Simulation summary

Q: What does HSE06 give for Hf on Al's site next to N on O's site in alpha-Al2O3 in R-3c (in its lowest form at each charge) (remark: not checked against measurements)?
A: The relaxation volume of the defect with charge 0 is 12.3 Å3, the slope of the defect formation energy versus biaxial strain in the (001) plane (tensile positive) for charge state 0 is -343 meV/%, the dE_f/dε for uniaxial stress ∥ [100] (ε > 0 in tension, q = 0, min. over orientations) is -125 meV/% and the rate of change of the formation energy with uniaxial-stress tensile strain along [100], q = 0, highest value over orientations is -111 meV/%.

Task: estimate the DD-r2SCAN result for an Au atom occupying a Si lattice site in zinc-blende SiC (ground-state structure at each charge state q) (remark: the spin is unsure; not checked against measurements).
Answer: relaxation volume of the defect with charge 0 8.8 Å3, slope of the defect formation energy versus biaxial strain in the (001) plane (tensile positive) for charge state 0 -174 meV/% and slope of defect formation energy vs. axial tensile strain, uniaxial stress in the [110] direction, q = 0 -92 meV/%

Task: estimate the HSE06 result for a Mn atom occupying a Ga lattice site next to a Zn atom occupying a Ga lattice site in hexagonal GaN (ground-state structure at each charge state q) (remark: not checked against measurements).
Answer: relaxation volume at charge +1, Fermi level at the top of the valence band 0.3 Å3, Ω_rel for q = +1 with E_F at the conduction-band minimum 6.4 Å3, sensitivity of the defect formation energy to biaxial tensile strain in the (001) plane, charge state +1, electron chemical potential at the VBM -33 meV/% and first derivative of the defect formation energy with respect to tensile strain, [100] uniaxial stress, q = +1, Fermi level pinned at the top of the valence band -11 meV/%